DFT-HSE06 gives the B_Ga–Mn_Ga pair in wurtzite gallium mononitride (charge -1, spin 5/2, about C1 symmetry, nucleus: Ga with 4 N at 1.90 to 1.96 Å, 3.24 Å from the atom with the most spin) (remark: the isotropic part lacks core polarization) an isotropic ⁶⁹Ga hyperfine coupling a of 9.15 MHz and an axial ⁶⁹Ga hyperfine coupling b (A∥ = a + 2b) of 0.58 MHz.